First-principles data

Nb3WB4 (Pm)
functional: DFT-r2SCAN
Bader partial charge averaged over Nb sites: 1.17 e
Bader partial charge averaged over W sites: 0.60 e
Bader partial charge averaged over B sites: -1.03 e

TiPd5Zn4 (P4/mmm)
functional: DFT-r2SCAN
bulk resistivity times mean free path along the axis where the product is largest: 15.5 ×10⁻¹⁶ Ω m²